Simulation summary

We ran DFT (PBE) on a neutral P interstitial in GaAlP2 (P-4m2) (32-atom cell) (remark: doubtful) and found that its net μ_spin per cell is 0.925 μB.

We ran DFT (PBE) on Ag substituting for Si (site 2 of 2) in GeSi3O8 (C2/m) (1 in 9) and found that its net μ_spin per cell is 1 μB and its largest single-site spin moment (m_max) is 0.371 μB.

When an oxygen-for-fluorine substitution (2-fold site) in Y4As3F3 (P2/m, no. 10) (16.7% O) is calculated with DFT (PBE) (remark: doubtful), the net μ_spin per cell is 0.330 μB and the largest single-site spin moment (m_max) is 0.042 μB.

When a neutral cesium vacancy in CsGaS2-mC16 (32-atom cell) is calculated with DFT (PBE) (remark: doubtful), the net μ_spin per cell is 0.354 μB and the largest single-site spin moment (m_max) is 0.029 μB.

We ran DFT (PBEsol) on a copper-for-zinc substitution in Mg3ZnO4 (Pm-3m, no. 221) (1 in 4) (remark: doubtful) and found that its net μ_spin per cell is 1 μB and its largest single-site spin moment (m_max) is 0.548 μB.

When a sulfur-for-fluorine substitution in α-quartz BeF2 (P3121, no. 152) (1 in 18) is calculated with DFT (PBE), the net μ_spin per cell is 1 μB and the largest single-site spin moment (m_max) is 0.456 μB.

We ran SCAN on Sb substituting for Ti (site 2 of 2) in HfZrTi2O8 (Pm) (1 in 4) and found that its net μ_spin per cell is 1 μB and its largest single-site spin moment (m_max) is 0.240 μB.

When Al substituting for Si in HfSiO4 (F-43m) (1 in 4) is calculated with TPSS, the net μ_spin per cell is 1 μB and the largest single-site spin moment (m_max) is 0.125 μB.